Computed values

When a neutral interstitial B atom in Au<sub>2</sub>Cu<sub>4</sub>Sn<sub>3</sub>Bi<sub>3</sub> (space group P3m1, No. 156) (36-atom cell) is calculated with rev-vdW-DF2, the DOS within ~0.4 eV of E<sub>F</sub> is 0.379 states/eV per atom. We ran r2SCAN on a neutral V vacancy in RbVN2 (space group Fd-3m) (32-atom cell) (remark: doubtful) and found that its total magnetization of the cell is 4.994 μB and its maximum atom-resolved spin moment is 0.437 μB. We ran PBEsol on the (11-20) surface of RbMnVBr6 (space group P312) (6.7 Å film) and found that its maximum atom-resolved spin moment is 4.295 μB. When a substitutional Li impurity at the Ga site (9-fold site) in Nb<sub>5</sub>Ga<sub>4</sub> (space group P6<sub>3</sub>/mcm, No. 193) (1 in 16) is calculated with HSE06, the DOS within ~0.4 eV of E<sub>F</sub> is 0.377 states/eV per atom. When Y<sub>3</sub>ScC<sub>2</sub>Se<sub>2</sub> (space group P3m1, No. 156) is calculated with PET-MAD-S 1.6 (machine-learned potential), the incompressibility is 96 GPa. When a (110)-oriented surface of PtCu<sub>4</sub> (space group I4/mmm, No. 139) (7.7 Å film) is calculated with r2SCAN, the ⟨d<sub>NN</sub>⟩ is 2.463 Å, the distance between the top and bottom atomic planes of the slab is 5.850 Å and the shortest interatomic distance d<sub>min</sub> is 2.430 Å. When a (001)-oriented surface of LiUN<sub>2</sub> (space group I4<sub>1</sub>/amd, No. 141) (5.5 Å film) is calculated with PBEsol, the E<sub>vac</sub> − E<sub>F</sub> is 1.79 eV. When WSnS<sub>2</sub>Te<sub>2</sub> (space group Cm, No. 8) is calculated with r2SCAN (remark: doubtful: it includes the strain energy of another functional's geometry), the formation energy per atom is -0.13 eV/atom.